Computed values

According to r²SCAN, Co32Si15B in Pm, #6 has an energy of formation of -0.29 eV per atom.

According to r²SCAN, Sr2VSbO6 in Cmc21, #36 has an energy of formation of -2.70 eV per atom.

At the r²SCAN level, BiSbSiO5 in P21 shows an energy of formation of -1.94 eV per atom.

According to r²SCAN, Li2YSiN3 in C2/m, #12 has an energy of formation of -1.28 eV per atom.